## reaction Ti(C6H6)2* → Ti(cyclo[CCHCHCHCHCH])(C6H6)* + H* on Si/Ti-terminated Ti5Si3(0001)
RPBE//rev-vdW-DF2 results
remark: the program warned about an electronic state
activation energy from the adsorbed reactant: 0.33 eV
apparent activation barrier, referenced to the gas-phase reactant: -0.17 eV